We ran r2SCAN on LaRhAu intermetallic [Pmma, no. 51] and found that its La 5d PDOS per atom integrated over occupied states is 2.0, its occupied La 5d band center relative to the Fermi level is -2.69 eV, its La 4f PDOS per atom integrated over occupied states is 0.2, its occupied La 4f band center relative to the Fermi level is -2.18 eV, its Rh 4d PDOS per atom integrated over occupied states is 8.3 and its occupied Rh 4d band center relative to the Fermi level is -2.49 eV. We ran r2SCAN on Sr<sub>2</sub>Sb<sub>2</sub>O<sub>2</sub>Se<sub>3</sub> [C2/m, no. 12] and found that its second-order elastic constant C<sub>46</sub> is -1.6 GPa. We ran r2SCAN on the cesium copper scandium selenide CsCu<sub>2</sub>Sc<sub>3</sub>Se<sub>6</sub> [C2/m, no. 12] and found that its energy offset between the first and second valence bands is 0.19 eV. When Np<sub>2</sub>AsH<sub>2</sub>S [P-3m1, no. 164] is calculated with r2SCAN, the shortest Np–H bond length is 2.25 Å, the shortest H–S bond length is 2.88 Å and the shortest Np–As bond length is 2.96 Å. We ran r2SCAN on HfTa2Fe3 [P4/mmm] and found that its abs(C<sub>Q</sub>) for Ta is 613 MHz and its frequency of the uppermost Ta NQR line is 131 MHz. When KMnF4·H2O [C2/c] is calculated with r²SCAN+U shifted to the HSE06 gap, the refractive index at 589 nm for light polarized nearly perpendicular to the ab plane is 1.47, the real part of the refractive index at 589 nm with the electric field 8° off the a axis is 1.51 and the refractive index n along [010] at λ = 589 nm is 1.54. We ran r2SCAN on MgAu<sub>4</sub>Zn<sub>3</sub> intermetallic [P4/mmm, no. 123] and found that its N(E<sub>F</sub>) including spin-orbit coupling is 0.25 per eV per atom. We ran r²SCAN+SOC on AsOF [Pna21] and found that its hole-band spin splitting is 0.00 meV and its spin-splitting energy ΔE (CB) is 6 meV.